DFT results

Al (Fm-3m), brittle cleavage along a (111) sheet of Ti solutes occupying Al lattice sites, 3.63 Ti per nm² or 1 per 4 primitive cells of the plane, neutral cell, cut between atomic planes 2.30 Å apart
functional: PBEsol on rescaled r2SCAN geometries
remark: not checked against measurements; may be of another magnetic state
change in unrelaxed cleavage energy per Ti atom with respect to the pristine crystal: 0.54 eV
rigid-block cohesive strength estimated at the separation of maximum traction in r2SCAN: 14.4 GPa
relative shift of the maximum traction from the pure-crystal value, estimated at the opening of maximum traction in r2SCAN: 18.7 %